Computed values

compound; functional; remark; total energy with respect to the anatase phase [meV per atom]
rutile hafnium oxide; DFT-PBE; doubtful: it includes the strain energy of another functional's geometry; 26.96
rutile-type silica; MACE-MPA-0 (machine-learned potential); -; -59.75
brookite titanium dioxide; DFT (LDA); -; -3.93